Computed values

## AgCu2SbS4 (I-42m, No. 121), Cu vacancy (V_Cu)
r2SCAN with HSE06 band edges results
acceptor level (0/−1) above Ev: 0.02 eV
acceptor level (0/−1) below Ec: 0.69 eV

## K3Ag3As2 (R-3m, No. 166), As self-interstitial (As_i)
HSE results
donor level (+1/0) above Ev: 0.17 eV
donor level (+1/0) below Ec: 1.47 eV
acceptor level (0/−1) above Ev: 1.09 eV
acceptor level (0/−1) below Ec: 0.55 eV

## 4H-SiC, Cl incorporated on the C sublattice adjacent to Ga incorporated on the Si sublattice (Cl_C–Ga_Si)
r²SCAN results
double donor level (+2/+1) above Ev: 1.72 eV
donor level (+1/0) above Ev: 2.08 eV
acceptor level (0/−1) above Ev: 2.51 eV
double acceptor level (−1/−2) above Ev: 2.70 eV

## ordered Mg0.25Zn0.75O (Pmn2_1, No. 31), Al incorporated on the Mg sublattice (Al_Mg)
r2SCAN with HSE06 band edges results
donor level (+1/0) above Ev: 3.15 eV
donor level (+1/0) below Ec: 0.06 eV

## alpha-Bi2Te3, Mg incorporated on the Bi sublattice (Mg_Bi)
HSE results
acceptor level (0/−1) above Ev: 0.00 eV
acceptor level (0/−1) below Ec: 0.87 eV

## HgIn4P4S (R3m, No. 160), S vacancy (V_S)
DD-RSH-CAM results
transition level (+2/0) above Ev: 0.62 eV
transition level (+2/0) below Ec: 0.61 eV

## Ba3SnTeS4 (Cmcm), F on Te's site
HSE results
transition level (+1/−1) above Ev: 1.60 eV
transition level (+1/−1) below Ec: 1.16 eV

## MgZn2Se3 (Cc), Se vacancy, site 4a at 0.39 0.08 0.13
DD-RSH-CAM results
transition level (+2/0) above Ev: 2.09 eV
transition level (+2/0) below Ec: 1.43 eV
acceptor level (0/−1) above Ev: 3.32 eV
acceptor level (0/−1) below Ec: 0.20 eV
double acceptor level (−1/−2) above Ev: 3.38 eV
double acceptor level (−1/−2) below Ec: 0.14 eV